With r2SCAN on HSE06 geometries, we obtain for Cu on Zr's site in monoclinic ZrO2 (space group P21/c) (charge 0, spin 1/2, about C1 symmetry, nucleus: Zr with 7 O at 2.05 to 2.28 Å, 2.11 Å from the atom with the most spin) (remark: hardly checked against measurements for such a metal; the isotropic part lacks core polarization; in a test radical the isotropic part was over 25% off the all-electron value) a ⁹¹Zr anisotropic hyperfine coupling constant b (A∥ = a + 2b) of 0.52 MHz.